First-principles data

AlN(0001) surface with 3/4 ML NH2 and 1/4 ML NH3 atop Al, after substitution of F for 3.0 NH2 per nm², reaction NH2(surface) + HF(g) → F(surface) + NH3(g), simulation cell with a 1.00 nm² cross-section parallel to the surface
functional: r2SCAN+rVV10
remark: not checked against measurements; the polar slab has an unscreened field
mean energy of reaction for building up this coverage from zero: -1.63 eV
ΔE_r averaged over the coverage interval starting at 1.0 nm⁻² and ending at this coverage: -1.59 eV

initially bare Si0.5Ge0.5(100), with buckled dimers (p(2×2)), after adsorbing 13.1 F per nm², reaction 1/2 F2(g) → F(surface), simulation cell with a 1.23 nm² cross-section parallel to the surface
functional: r2SCAN+rVV10
remark: this method missed its lab check on metals; a rebuilt layer, which a real surface needn't reach; one random arrangement of the alloy
mean energy of reaction for building up this coverage from zero: -4.41 eV
ΔE_r averaged over the coverage interval starting at 9.8 nm⁻² and ending at this coverage: -4.06 eV

initially clean Al(111) after adsorption of 7.3 F atoms per nm², reaction 1/2 F2(g) → F(surface), simulation cell with a 0.83 nm² cross-section parallel to the surface
functional: rev-vdW-DF2//r2SCAN+rVV10
remark: r2SCAN+rVV10 missed its lab check; a rebuilt layer, which a real surface needn't reach
mean energy of reaction for building up this coverage from zero: -4.40 eV
ΔE_r averaged over the coverage interval starting at 4.8 nm⁻² and ending at this coverage: -4.45 eV

amorphous HfO2 with 6.7 OH per nm², after adsorbing 1.7 HF per nm², reaction HF(g) → HF(surface, split or whole), 1.20 nm² cell
functional: HSE06//r2SCAN+rVV10
remark: not checked against measurements; a rebuilt layer, which a real surface needn't reach; one patch of a glass that a learned potential made
mean energy of reaction for building up this coverage from zero: -1.43 eV
ΔE_r averaged over the coverage interval starting at 0.8 nm⁻² and ending at this coverage: -1.45 eV

H-terminated Si(111) (one H per top Si atom) with 7.8 H per nm² replaced by Br, reaction H(surface) + 1/2 Br2(g) → Br(surface) + 1/2 H2(g), simulation cell with a 1.15 nm² cross-section parallel to the surface
functional: HSE06//r2SCAN+rVV10
remark: r2SCAN+rVV10 missed its lab check on metals
mean energy of reaction for building up this coverage from zero: -1.11 eV

rearranged form of amorphous Si3N4 with NH2 and NH, after replacing 0.9 NH2 per nm² by Br, reaction NH2(surface) + 1/2 Br2(g) → Br(surface) + 1/2 N2(g) + H2(g), 1.16 nm² cell
functional: r2SCAN+rVV10
remark: not checked against measurements; its edge-sharing tetrahedra may be unusually reactive; one patch of a glass that a learned potential made
mean energy of reaction for building up this coverage from zero: -0.05 eV

initially clean Cu(111) after adsorption of 6.1 Br atoms per nm², reaction 1/2 Br2(g) → Br(surface), simulation cell with a 0.66 nm² cross-section parallel to the surface
functional: rev-vdW-DF2//r2SCAN+rVV10
remark: r2SCAN+rVV10 missed its lab check
mean energy of reaction for building up this coverage from zero: -1.86 eV
ΔE_r averaged over the coverage interval starting at 4.6 nm⁻² and ending at this coverage: -1.91 eV